DFT results

At the vdW-DF3-opt2 level, a sheet of AlPSe3 (No. 146) (1-layer slab) (remark: doubtful) shows an E_vac − E_VBM of 4.84 eV.
According to HISS, a sheet of BaRh2F12 (No. 2) (N = 2 layers) has an E_vac − E_VBM of 11.59 eV.
At the GAM level, a sheet of YZnPS shows an E_vac − E_VBM of 6.10 eV.
At the DFT-LDA level, a MgHg2Te3(100) slab (No. 36) (20.6 Å thick film) shows an E_vac − E_VBM of 5.39 eV.
According to HISS, a FrRb4H5(100) slab (No. 71) (8.5 Å thick film) has an E_vac − E_VBM of 3.97 eV.
At the r2SCAN meta-GGA level, the (010) surface of SnTaNbO6 (Cm) (5.8 Å film) shows an E_vac − E_VBM of 7.08 eV.
At the TASK level, a sheet of Bi2Sb2S3Te3 shows an E_vac − E_VBM of 5.48 eV.
At the HSE06 hybrid DFT level, an ordered InAs0.2Sb0.8(100) slab (No. 82) (5.1 Å thick film) shows an E_vac − E_VBM of 4.67 eV.
According to TM, a rubidium hexafluorobismuthate(11-20) slab (No. 148) (11.7 Å thick film) has an E_vac − E_VBM of 9.70 eV.
At the TASK level, the (100) surface of Na2AgAsS4 (I-4) (10.5 Å film) shows an E_vac − E_VBM of 5.81 eV.
According to DFT-LDA, a sheet of ordered WS1.5Te0.5 (No. 12) (N = 2 layers) has an E_vac − E_VBM of 4.42 eV.
At the DFT-LDA level, a sheet of ordered GaTe0.5S0.5 (No. 164) (1-layer slab) (remark: doubtful) shows an E_vac − E_VBM of 5.03 eV.
At the r2SCAN meta-GGA level, a sheet of platinum diselenide (No. 166) (N = 5 layers) shows an E_vac − E_VBM of 5.15 eV.
According to HSE06+D3(BJ), a sheet of Nb3ReSe8 (No. 8) (1-layer slab) has an E_vac − E_VBM of 5.73 eV.
According to HLE17, a HgGeSe(100) slab (No. 31) (11.6 Å thick film) has an E_vac − E_VBM of 5.72 eV.
At the r2SCAN meta-GGA level, a Rb2PdH2(001) slab (No. 139) (19.0 Å thick film) shows an E_vac − E_VBM of 1.86 eV.